Simulation summary

- AlN, Cl-for-N substitution, charge -1, spin 1/2, about Cs symmetry, nucleus: Al with 4 N at 1.83 to 1.90 Å, 5.22 Å from the atom with the most spin, mean of 4 alike: PBEsol on HSE06 geometries e²qQ/h of ²⁷Al -3.51 MHz, net spin within the atom's Voronoi cell 0.005 electrons
- sapphire (Al₂O₃), Mg-for-Al substitution, charge +1, spin 1, about C1 symmetry, nucleus: Al with 6 O at 1.83 to 1.99 Å, 6.31 Å from the atom with the most spin: PBEsol on HSE06 geometries e²qQ/h of ²⁷Al -2.93 MHz, net spin within the atom's Voronoi cell -0.004 electrons
- rutile SnO₂ in P4₂/mnm, pair made of an O-site vacancy and an Al-for-Sn substitution, charge +2, spin 1/2, about Cs symmetry, nucleus: Al with 5 O at 1.79 to 2.03 Å, part of the defect, 2.03 Å from the atom with the most spin: HSE06 hybrid DFT e²qQ/h of ²⁷Al 9.66 MHz, EFG asymmetry parameter η 0.55, net spin within the atom's Voronoi cell -0.010 electrons, N_s↑ − N_s↓ in the atom's PAW sphere -0.002 electrons, PAW-sphere p spin population of the atom -0.004 electrons, atomic d spin population ρ_d (PAW sphere) -0.002 electrons
- Si2N2O in Cmc21, Al on Si's site next to interstitial H, charge +1, spin 1/2, about C1 symmetry, nucleus: Al with 1 O at 1.68 Å and 3 N at 1.78 to 1.93 Å, part of the defect, 1.88 Å from the atom with the most spin: DD-PBE0 on HSE06 geometries (remark: the sign means little, as η is near 1) e²qQ/h of ²⁷Al -12.9 MHz
- HfZrO₄ in Pc, Al-for-Zr substitution, polar orthorhombic phase, Hf and Zr in alternate (001) planes, charge +1, spin 1, about C1 symmetry, nucleus: Al with 6 O at 1.90 to 2.03 Å, part of the defect, 1.95 Å from the atom with the most spin: r2SCAN on HSE06 geometries (remark: a lower, rearranged state exists) e²qQ/h of ²⁷Al 5.89 MHz, net spin within the atom's Voronoi cell -0.015 electrons
- alpha-quartz SiO2 in P3221, Al on Si's site, charge 0, spin 1/2, about C1 symmetry, nucleus: Al with 4 O at 1.69 to 1.83 Å, part of the defect, 1.83 Å from the atom with the most spin: HSE06 hybrid DFT (remark: HSE06, which gave the structure, may spread the hole too far) e²qQ/h of ²⁷Al 14.4 MHz, EFG asymmetry parameter η 0.35, net spin within the atom's Voronoi cell -0.012 electrons, N_s↑ − N_s↓ in the atom's PAW sphere -0.003 electrons, PAW-sphere p spin population of the atom -0.007 electrons, atomic d spin population ρ_d (PAW sphere) -0.004 electrons